Simulation summary

Al1 Ga1 O3 (space group R3c)
functional: LDA
direction-averaged hole mass mh (harmonic mean): 1.450 m_e

Al1 Ru1 (space group Pm-3m), keeping the AlNi lattice
functional: r²SCAN
remark: without LO-TO splitting
highest optical phonon frequency at Γ: 405 cm^-1

ordered HfS1.75Se0.25 (space group P3m1)
functional: PBE0@PBE
computed bandgap energy: 2.1 eV

Ge3 S1 Se5 (space group P3m1)
functional: PBEsol
N(E) within ~0.2 eV of EF: 0.252 states/eV per atom